crystal  case  theory  remark  result
InGaZnO₄ (amorphous, low density, 4.75 g/cm³)  In atom (bonded to 4 O and 1 H; to 5 O without the defect; 2.12 Å from the defect) at interstitial H (charge -1; as H on metal; nearest metals Zn at 1.6 Å, In at 2.1 Å, Zn at 2.1 Å, Ga at 3.0 Å and In at 3.2 Å)  LAK on r²SCAN geometries  such values missed their lab check, which had only other elements; a learned potential made the glass; usually not the lowest form at this charge  C_Q (e²qQ/h) of ¹¹⁵In -160 MHz
non-crystalline In₂O₃  In atom (bonded to 5 O; 3.68 Å from the defect) at interstitial H (charge +1; as a hydroxyl; nearest metals In at 2.5 Å, In at 2.6 Å, In at 2.7 Å, In at 2.8 Å and In at 3.0 Å)  r2SCAN  such values missed their lab check, which had only other elements; a learned potential made the glass  C_Q (e²qQ/h) of ¹¹⁵In 166 MHz; EFG asymmetry parameter η 0.63
amorphous In-Ga-Zn oxide (In:Ga:Zn = 2:1:1)  In atom (bonded to 5 O at 2.05 to 2.22 Å), defect-free, quenched sample 7  LAK on r²SCAN geometries  such values missed their lab check, which had only other elements; a learned potential made the glass  C_Q (e²qQ/h) of ¹¹⁵In -168 MHz
amorphous In-Ga-Zn-O (In:Ga:Zn = 5:1:6)  In atom (bonded to 5 O; 3.34 Å from the defect) at an O vacancy holding two H (charge +2; as one H on metal and a hydroxyl; the missing O was bonded to 3 In; nearest metals In at 2.0 Å, In at 2.3 Å, In at 2.6 Å, In at 2.9 Å and In at 3.3 Å)  r2SCAN  such values missed their lab check, which had only other elements; a learned potential made the glass  C_Q (e²qQ/h) of ¹¹⁵In -121 MHz; EFG asymmetry parameter η 0.69
amorphous In-Ga-Zn oxide (In:Ga:Zn = 1:2:1)  In atom (bonded to 6 O; to 5 O without the defect; 2.74 Å from the defect) at an O vacancy holding two H (charge +2; as one H on metal and a hydroxyl; the missing O was bonded to 2 In, 1 Ga and 1 Zn; nearest metals Zn at 2.0 Å, Ga at 2.1 Å, In at 2.5 Å, In at 2.9 Å and Ga at 3.2 Å)  r2SCAN  such values missed their lab check, which had only other elements; a learned potential made the glass  C_Q (e²qQ/h) of ¹¹⁵In -235 MHz; EFG asymmetry parameter η 0.79
non-crystalline In-Zn oxide of metal composition In:Zn = 1:1  In atom (bonded to 6 O; 2.98 Å from the defect) at interstitial H (charge +1; as a hydroxyl; nearest metals Zn at 2.4 Å, Zn at 2.6 Å, In at 2.6 Å, In at 2.8 Å and In at 3.0 Å)  r2SCAN  such values missed their lab check, which had only other elements; a learned potential made the glass  C_Q (e²qQ/h) of ¹¹⁵In -128 MHz; EFG asymmetry parameter η 0.65
amorphous In-Ga-Zn-O (In:Ga:Zn = 10:1:1)  In atom (bonded to 6 O at 2.09 to 2.37 Å), defect-free, quenched sample 1  r2SCAN  such values missed their lab check, which had only other elements; a learned potential made the glass  C_Q (e²qQ/h) of ¹¹⁵In -217 MHz; EFG asymmetry parameter η 0.85
amorphous In-Ga-Zn-O (In:Ga:Zn = 4:1:1)  In atom (bonded to 6 O; 3.98 Å from the defect) at an O vacancy holding one H (charge +1; as H on metal; the missing O was bonded to 2 In and 1 Ga; nearest metals In at 2.0 Å, In at 2.2 Å, Ga at 2.9 Å, In at 3.3 Å and In at 3.9 Å)  r2SCAN  such values missed their lab check, which had only other elements; a learned potential made the glass; includes a lasting rearrangement of the glass  C_Q (e²qQ/h) of ¹¹⁵In 244 MHz; EFG asymmetry parameter η 0.80
non-crystalline In-Zn oxide of metal composition In:Zn = 1:2  In atom (bonded to 6 O at 2.13 to 2.40 Å), defect-free, quenched sample 1  r2SCAN  such values missed their lab check, which had only other elements; a learned potential made the glass; the sign means little, as η is near 1  C_Q (e²qQ/h) of ¹¹⁵In -147 MHz; EFG asymmetry parameter η 0.95
non-crystalline In-Ga oxide of metal composition In:Ga = 1:1  In atom (bonded to 6 O; 3.39 Å from the defect) at interstitial H (charge +1; as a hydroxyl; nearest metals In at 2.7 Å, In at 2.7 Å, In at 2.7 Å, Ga at 3.0 Å and In at 3.3 Å)  LAK on r²SCAN geometries  such values missed their lab check, which had only other elements; a learned potential made the glass  C_Q (e²qQ/h) of ¹¹⁵In 210 MHz
amorphous In-Ga-Zn-O (In:Ga:Zn = 2:2:1)  In atom (bonded to 5 O at 2.03 to 2.19 Å), defect-free, quenched sample 5  r²SCAN with semicore states  such values missed their lab check, which had only other elements; a learned potential made the glass  C_Q (e²qQ/h) of ¹¹⁵In -246 MHz
amorphous In-Ga-Zn-O (In:Ga:Zn = 4:2:3)  In atom (bonded to 5 O at 2.07 to 2.23 Å), defect-free, quenched sample 1  LAK on r²SCAN geometries  such values missed their lab check, which had only other elements; a learned potential made the glass  C_Q (e²qQ/h) of ¹¹⁵In 189 MHz
non-crystalline In-Zn oxide of metal composition In:Zn = 2:1  In atom (bonded to 5 O; 3.12 Å from the defect) at interstitial H (charge -1; as a hydroxyl; nearest metals Zn at 2.6 Å, In at 2.7 Å, In at 2.8 Å, Zn at 2.9 Å and In at 3.1 Å)  r2SCAN  such values missed their lab check, which had only other elements; a learned potential made the glass; it may ionize in a larger cell; metals trap two of the electrons, and in HSE06 such forms are almost never as stable as charge +1  C_Q (e²qQ/h) of ¹¹⁵In 205 MHz; EFG asymmetry parameter η 0.68
amorphous In-Ga-Zn oxide (In:Ga:Zn = 3:2:1)  In atom (bonded to 5 O; to 6 O without the defect; 3.69 Å from the defect) at interstitial H (charge -1; as a hydroxyl; nearest metals Zn at 2.6 Å, Ga at 2.6 Å, In at 2.8 Å, Ga at 2.9 Å and Zn at 3.3 Å)  LAK on r²SCAN geometries  such values missed their lab check, which had only other elements; a learned potential made the glass; metals trap two of the electrons, and in HSE06 such forms are almost never as stable as charge +1; includes a lasting rearrangement of the glass  C_Q (e²qQ/h) of ¹¹⁵In 338 MHz
amorphous In-Ga-Zn-O (In:Ga:Zn = 2:1:2)  In atom (bonded to 6 O; 3.78 Å from the defect) at an O vacancy holding one H (charge +1; as H on metal; the missing O was bonded to 1 In, 1 Ga and 1 Zn; nearest metals Ga at 1.6 Å, Zn at 2.0 Å, In at 2.4 Å, Zn at 3.5 Å and Zn at 3.7 Å)  r2SCAN  such values missed their lab check, which had only other elements; a learned potential made the glass  C_Q (e²qQ/h) of ¹¹⁵In 153 MHz; EFG asymmetry parameter η 0.70
amorphous In-Ga-Zn-O (In:Ga:Zn = 5:1:3)  In atom (neighbours O at 1.99, 2.09, 2.15, 2.17 and 2.23 Å; nearest metal Zn at 2.93 Å; 2.33 Å from the defect) at an O vacancy (charge +2; the missing O was bonded to 3 In and 1 Zn; nearest metals In at 2.3 Å, In at 2.3 Å, Zn at 2.6 Å, In at 2.6 Å and In at 3.7 Å)  HSE06 on r²SCAN geometries  such values missed their lab check, which had only other elements; a learned potential made the glass; the sign means little, as η is near 1  C_Q (e²qQ/h) of ¹¹⁵In -290 MHz; EFG asymmetry parameter η 0.92
amorphous In-Ga oxide (In:Ga = 2:1)  In atom (neighbours O at 2.07, 2.13, 2.19, 2.20 and 2.25 Å; H at 1.85 Å; nearest metal In at 3.13 Å; 1.85 Å from the defect) at interstitial H (charge -1; as H on metal; nearest metals In at 1.9 Å, Ga at 2.4 Å, In at 2.6 Å, Ga at 2.9 Å and In at 3.0 Å)  HSE06 on r²SCAN geometries  such values missed their lab check, which had only other elements; a learned potential made the glass; usually not the lowest form at this charge  C_Q (e²qQ/h) of ¹¹⁵In -127 MHz; EFG asymmetry parameter η 0.52
amorphous In-Ga-Zn-O (In:Ga:Zn = 1:3:6)  In atom (bonded to 5 O; 3.81 Å from the defect) at interstitial H (charge +1; as a hydroxyl; nearest metals Zn at 2.4 Å, Ga at 2.4 Å, Ga at 2.5 Å, Ga at 2.5 Å and Zn at 2.6 Å)  r2SCAN  such values missed their lab check, which had only other elements; a learned potential made the glass; includes a lasting rearrangement of the glass  C_Q (e²qQ/h) of ¹¹⁵In 167 MHz; EFG asymmetry parameter η 0.81